Formula; Case; Method; Length of the shortest oxygen–tin bond [Å]; Maximum O–Sn bond length [Å]
hydroxylated rutile SnO2(110), with 4.7 terminal OH and 4.7 bridging OH per nm²; "surface O atom (bonded to 3 Sn; 1.8 Å below the surface's top heavy atom; one of 6 alike)"; r2SCAN+rVV10; 2.05; 2.09